## HfC (space group Fm-3m), Na migration by the vacancy mechanism, on Hf's site, paired with a vacancy of Hf
r2SCAN meta-GGA results
remark: not checked against measurements; a lower path may be missing; activation energies built on it missed their lab check
migration energy for three-dimensional diffusion: 5.19 eV
energy of the highest solute–vacancy exchange transition state above the lowest-energy solute–vacancy pair: 3.84 eV

## Ir-Al compound IrAl (space group Pm-3m), vacancy-mediated migration of vanadium, substituting for Ir, as a complex with a vacant Ir site
optB86b-vdW on r2SCAN geometries results
remark: not checked against measurements; an upper bound; activation energies built on it missed their lab check
migration energy for three-dimensional diffusion: 4.64 eV
energy of the highest solute–vacancy exchange transition state above the lowest-energy solute–vacancy pair: 3.10 eV